DFT results

crystal & space group & functional & remark & ΔHf [eV per atom] \\
\hline
monoclinic InSbSeTe2 & C2/m & PBEsol+D3(BJ) & doubtful: it includes the strain energy of another functional's geometry & -0.21 \\
CuAg3In & Cm & DFT-PBEsol & - & 0.00 \\